Simulation summary

Formula & Space group & System & Method & Remark & Result \\
\hline
Hg$_{2}$Zn$_{3}$Se$_{3}$Te$_{2}$ (11-20) & #160 & 8.5 Å thick film & MACE-MPA-0 (machine-learned potential) & - & γ$_{surf}$ 0.1 J/m² \\
Sc$_{3}$IrGa$_{2}$Al$_{3}$ intermetallic & #189 & (10-10)-oriented surface, 11.5 Å thick film & HSE06 & - & computed E$_{gap}$ 0.0 eV \\
barium manganese iridium arsenide BaMnIrAs$_{2}$ & #119 & neutral Vac$_{Mn}$ center, periodic cell with 25 atoms & r2SCAN & not the ground state & average nearest-neighbor outward relaxation at the defect site -0.238 Å; largest displacement of a host atom 0.252 Å \\
MgSc$_{3}$In$_{2}$ intermetallic & #164 & (10-10)-oriented surface, 12.9 Å thick film & r2SCAN & - & E$_{vac}$ − E$_{F}$ 3.6 eV \\
RbCO2 & Pbam & neutral He interstitial, 32-atom cell & HSE06 & - & computed largest energy gap near the Fermi level 4.762 eV; computed energy of the lowest unoccupied state relative to the highest occupied state 4.762 eV \\
copper hafnium sulfide Cu$_{2}$HfS$_{3}$ & #11 & (100)-oriented surface, 6.0 Å thick film & r2SCAN & - & ionization potential 5.0 eV \\
Ti4NiAl7 & Immm & - & PBEsol & - & density of states within about 0.4 eV of the Fermi energy 0.562 states/eV per atom; Voigt–Reuss–Hill shear modulus 82.64 GPa; VRH-averaged elastic modulus E 202.7 GPa; ν$_{VRH}$ 0.226; polycrystalline P-wave velocity 7.596 km s⁻¹; isotropic aggregate V$_{S}$ 4.519 km s⁻¹ \\
B$_{8}$As$_{3}$P$_{5}$ & #8 & - & r2SCAN+D4 & - & effective mass of electrons 0.30 m₀ \\
Na$_{3}$Ba$_{3}$PBi$_{2}$ (10-10) & #189 & 14.5 Å thick film & PBEsol & - & EA 2.6 eV \\
niobium tungsten carbide Nb$_{4}$W$_{2}$C$_{5}$ & #5 & Se$_{C}$ center (site 4 of 5), 1-in-15 replacement & r2SCAN+rVV10+SOC & doubtful: it includes the strain energy of another functional's geometry & energy of substitution 2.9 eV \\
antiperovskite Cr$_{3}$NAs & - & - & LDA & doubtful: it includes the strain energy of another functional's geometry & E$_{form}$ -0.5 eV per atom \\
lanthanum rhodium germanide LaRhGe & #12 & (001)-oriented surface, 20.7 Å thick film & HSE06 & - & computed E$_{gap}$ 0.0 eV \\
thortveitite-type Sc$_{2}$Ge$_{2}$O$_{7}$ (110) & - & 10.3 Å thick film & LDA & doubtful: it includes the strain energy of another functional's geometry & γ$_{surf}$ 1.1 J/m² \\
BaSrPo$_{2}$ & #123 & - & r2SCAN & - & Voigt–Reuss–Hill shear modulus 17.68 GPa; VRH-averaged elastic modulus E 44.18 GPa; energy relative to the composition-weighted average of BaPo and SrPo in their Fm-3m forms 20.42 meV atom⁻¹; ν$_{VRH}$ 0.249; polycrystalline P-wave velocity 2.942 km s⁻¹; isotropic aggregate V$_{S}$ 1.700 km s⁻¹ \\
NbW$_{5}$Mo$_{4}$ intermetallic & #123 & (110)-oriented surface, 6.7 Å thick film & r2SCAN & - & E$_{vac}$ − E$_{F}$ 4.8 eV \\
FePd5Cu6 & Immm & (001) surface, 11.5 Å film & PBEsol & - & E$_{vac}$ − E$_{F}$ 5.0 eV \\
Ag$_{7}$Al intermetallic & #139 & (100)-oriented surface, 10.1 Å thick film & EV93 & doubtful & density of states within about 0.2 eV of the Fermi energy 0.372 states/eV per atom \\
In$_{2}$Al$_{2}$P$_{3}$As & #35 & neutral Al$_{In}$ center, relative to the pure elements, supercell of 32 atoms & WC & doubtful: it includes the strain energy of another functional's geometry & defect formation enthalpy ΔH$_{f}$ -0.7 eV \\
TiMoSi & Pnma & (001) surface, 16.1 Å film & HSE06 & - & computed E$_{gap}$ 0.0 eV \\
Zr2Ti4MoN7 & C2/m & - & PBEsol & - & E$_{form}$ -1.7 eV per atom \\
scandium iridium palladium silicide Sc$_{2}$IrPd$_{3}$Si$_{4}$ & #115 & neutral Si$_{Pd}$ center (5-fold site), relative to the pure elements, supercell of 40 atoms & r2SCAN+SOC & doubtful: it includes the strain energy of another functional's geometry & defect formation enthalpy ΔH$_{f}$ 1.8 eV \\
GaAl$_{4}$AsSb$_{4}$ & #160 & P$_{Sb}$ center (site 3 of 4), 1-in-28 replacement & PBEsol & - & computed energy of the lowest unoccupied state relative to the highest occupied state 0.000 eV \\
Cd$_{5}$S$_{2}$Te$_{3}$ (100) & #44 & 6.6 Å thick film & GAM & - & EA 3.8 eV \\
cerium nickel silicide CeNiSi$_{4}$ & #63 & - & r2SCAN & doubtful: the average over energy may be far from the value at the Fermi level itself, and can even change the other way & density of states within about 0.4 eV of the Fermi energy 0.582 states/eV per atom \\